## P4Se4Br3Cl in Cm, #8
rVV10 results
E_form: -0.25 eV/atom

## ScNiSn in P6_3mc, #186
GGA-PBEsol results
E_form: -0.67 eV/atom

## Hf3MoN4 in Pmm2, #25
OFR2 results
remark: doubtful: it includes the strain energy of another functional's geometry
E_form: -1.57 eV/atom

## BaAl2SnO6 in P-3m1, #164
HSE06+D3(BJ) results
remark: doubtful: it includes the strain energy of another functional's geometry
E_form: -2.40 eV/atom

## In5Br3I2 in C2/m
r2SCAN meta-GGA results
E_form: -0.73 eV/atom

## La2CdCuSi2 in P-6m2
GGA-PBEsol results
E_form: -0.55 eV/atom

## La4Ag3Zn in P4/mmm, #123
optB88-vdW results
remark: doubtful: it includes the strain energy of another functional's geometry
E_form: -0.28 eV/atom

## MgPd2Ga in Cmcm
GGA-PBEsol results
E_form: -0.71 eV/atom

## LiAgGeO3 in P2_12_12_1, #19
PBEsol+D3(BJ) results
remark: doubtful: it includes the strain energy of another functional's geometry
E_form: -1.38 eV/atom

## KLa2TaS4O2 in P-1, #2
r2SCAN meta-GGA results
E_form: -2.41 eV/atom

## B20 PtAl
rVV10 results
remark: doubtful: it includes the strain energy of another functional's geometry
E_form: -0.97 eV/atom
lab value: formation enthalpy -47.95 kcal/mol (298 K)

## MnPtSe4 in P-1
MS0 results
remark: doubtful: it includes the strain energy of another functional's geometry
E_form: -0.45 eV/atom

## Rb2AuInBr4 in P2/m, #10
r2SCAN meta-GGA results
E_form: -1.22 eV/atom

## ScZrIr2 in Fm-3m, #225
r2SCAN meta-GGA results
E_form: -1.02 eV/atom

## ZnAu2Sn in Pm, #6
optB86b-vdW results
remark: doubtful: it includes the strain energy of another functional's geometry
E_form: -0.12 eV/atom

## BaSrGa2Sn2 in P4mm, #99
DFT-LDA results
E_form: -0.44 eV/atom

## IrPd2NiGe2 in P-4m2, #115
GAM results
E_form: -0.41 eV/atom

## ZrSn2O6 in P-31m, #162
r2SCAN meta-GGA results
E_form: -2.43 eV/atom

## RbVCl3 in P63/mmc
MACE-MPA-0 (machine-learned potential) results
remark: not the ground state
E_form: -1.62 eV/atom

## NaInS2 in P3m1, #156
AM05 results
E_form: -0.85 eV/atom

## Sc3AlO in Pmmm, #47
optB88-vdW results
remark: doubtful: it includes the strain energy of another functional's geometry
E_form: -1.59 eV/atom

## MgCrF6 in R-3, #148
vdW-DF-cx results
remark: doubtful: it includes the strain energy of another functional's geometry
E_form: -2.99 eV/atom

## BeAgVO4 in I-4, #82
r2SCAN meta-GGA results
E_form: -2.17 eV/atom

## Sr2MnSO6 in Fm-3m, #225
GGA-PBEsol results
remark: not the ground state
E_form: -1.98 eV/atom

## Pb5SnS5Te in P3m1
optB88-vdW results
E_form: -0.60 eV/atom

## CsK2P in Fm-3m, #225
PBEsol+D3(BJ)-ATM results
E_form: -0.30 eV/atom

## Ga3AlP2Bi2 in P3m1, #156
GGA-PBEsol results
E_form: -0.07 eV/atom

## YFe2SiP in I4mm
RPA@r2SCAN results
E_form: -0.84 eV/atom

## NaSr2Nb3O10 in P4/mmm
GGA-PBEsol results
E_form: -2.81 eV/atom

## barium zinc oxide (BaZnO2) in P3_121, #152
r2SCAN+D3(BJ) results
E_form: -2.29 eV/atom

## PbHg2ZnS4 in I-42m, #121
GGA-PBEsol results
E_form: -0.36 eV/atom

## YCu2Al3 in P6/mmm, #191
AM05 results
E_form: -0.42 eV/atom